First-principles data

monoclinic sodium terbium gold telluride (Na2TbAu2Te4) (space group C2/m) by r2SCAN (remark: 4f moments left out) => net moment 0.0 μB/atom
cubic GeSi64 (space group P-43m) by r2SCAN => net moment 0.0 μB/atom
tetragonal ordered Ga0.5Al0.5 (space group P4/nmm) by r2SCAN => net moment 0.0 μB/atom
monoclinic magnesium gallium aluminum oxide (MgGa2Al2O7) (space group P2_1/m) by r2SCAN => net moment 0.0 μB/atom
tetragonal Cs2SiTe3 (space group P4_2/m) by r2SCAN+rVV10 => net moment 0.0 μB/atom
cubic strontium zirconium oxide (Sr6ZrO8) (space group Fm-3m) by r2SCAN => net moment 0.0 μB/atom
Tl2HfF6 (space group C2/m) by r2SCAN => net moment 0.0 μB/atom
tetragonal thulium nickel phosphide (TmNi2P2) (space group I4/mmm) by r2SCAN (remark: 4f moments left out) => net moment 0.0 μB/atom
monoclinic K2CuNbOTe3 (space group P2_1/c) by r2SCAN => net moment 0.0 μB/atom
monoclinic BeAlGeN3 (space group P2_1) by HSEsol => net moment 0.0 μB/atom
rhombohedral nickel cobalt oxide (NiCoO2) (space group R-3m) by r2SCAN => net moment 0.2 μB/atom
monoclinic CdAsSe2Br (space group C2/m) by r2SCAN+rVV10 => net moment 0.0 μB/atom
orthorhombic strontium iridium oxide (SrIrO3) (space group Pnma) by r2SCAN (remark: the magnetic order is undecided) => net moment 0.0 μB/atom
Li2Hg3Cd6SnTe4Se8 (space group P-4) by r2SCAN+rVV10 => net moment 0.0 μB/atom
triclinic Ag16ZnIn15Se16S15At (space group P1) by HSEsol => net moment 0.0 μB/atom
orthorhombic rubidium iron oxide (Rb2FeO4) (space group Pnma) by r2SCAN+U (remark: the magnetic order is undecided) => net moment 0.0 μB/atom
orthorhombic intermetallic MoIr2 (space group Immm) by r2SCAN => net moment 0.0 μB/atom
Y2Ni2O7 (space group Fd-3m) by B3LYP => net moment 0.0 μB/atom
Ag2CuNbTe4 (space group P-42m) by r2SCAN => net moment 0.0 μB/atom
Zr5AgHg2 (space group P42/mcm) by PBEsol => net moment 0.0 μB/atom
tetragonal PbHgZn5In8Se20 (space group I-4) by r2SCAN+rVV10 => net moment 0.0 μB/atom
K2CoSi3O9 (space group P63/m) by r2SCAN+U => net moment 0.0 μB/atom
tetragonal mercury beryllium telluride (HgBe4Te5) (space group P-4m2) by r2SCAN+rVV10 => net moment 0.0 μB/atom
rhombohedral barium carbide (BaC2) (space group R-3m) by HSE06+D3 => net moment 0.0 μB/atom
NaSrPaZrO6 (space group P21) by r2SCAN => net moment 0.0 μB/atom
orthorhombic BeSiAs2 (space group Pmc2_1) by HSE06 => net moment 0.0 μB/atom
rhombohedral cesium zirconium bismuth nitride (CsZr12Bi8N8) (space group R-3m) by r2SCAN => net moment 0.0 μB/atom
tetragonal intermetallic KNa2Y3Hg4 (space group P4/nmm) by r2SCAN+rVV10 => net moment 0.0 μB/atom
YGG (Y3Ga5O12) by HSE06 => net moment 0.0 μB/atom
orthorhombic LiCdTeCl (space group I2_12_12_1) by r2SCAN+rVV10 => net moment 0.0 μB/atom
hexagonal lutetium gallium oxide (LuGaO3) (space group P6_3cm) by r2SCAN => net moment 0.0 μB/atom
LiInO2 (space group Pnma) by r2SCAN+rVV10 => net moment 0.0 μB/atom